Computed values

formula & system & method & net spin within the atom's Voronoi cell [electrons] & atomic s spin population ρ_s (PAW sphere) [electrons] & PAW-sphere p spin population of the atom [electrons] & d-orbital spin population in the atom's PAW sphere [electrons] \\
\hline
diamond cubic Si & point defect Mg_Si, charge -1, spin 1/2, about C3v symmetry, nucleus: Si with 4 Si at 2.32 to 2.36 Å, 2.32 Å from the atom with the most spin, mean of 3 alike & HSE06 hybrid DFT & 0.021 & -0.001 & 0.003 & 0.004 \\